Q: What does r²SCAN ΔSCF on r²SCAN+rVV10 geometries give for a surface Zr atom (bonded to 6 O, and to F of the adsorbate; 0.8 Å below the adsorbate-free surface's top heavy atom; one of 2 alike) beside reacted CF2 (split into CF (on O and Zr) and F (on Zr)) on clean monoclinic ZrO<sub>2</sub>(-111) slab (adsorbate coverage of 0.75 per nm²) (remark: its lab check passed, but had no case like this; other products may be lower; less sure for a transition metal in a compound)?
A: The XPS chemical shift of Zr 3d5/2 from the substrate component is 0.00 eV, the initial-state Zr 3d5/2 chemical shift referenced to the substrate signal is -0.12 eV and the final-state component of the Zr 3d5/2 CLS (referenced to the substrate line) is 0.12 eV.

Task: estimate the PBEsol ΔSCF on r²SCAN+rVV10 geometries result for a Zr atom (bonded to 4 N, and to O of the surface) of intact adsorbed Zr(NEtMe)4 on amorphous Al<sub>2</sub>O<sub>3</sub> with 7.2 OH groups/nm² (adsorbate coverage of 0.45 per nm²) (remark: not checked against measurements; one small patch, and a learned potential made the glass; the surface is metastable, as it has a lower form; at best metastable, as a reacted form is lower; a bond of the surface opens; less sure for a transition metal in a compound).
Answer: core-level Zr 3d5/2 binding-energy shift (relative to Zr bonded to 4 N in gaseous Zr(NEtMe)4) 0.74 eV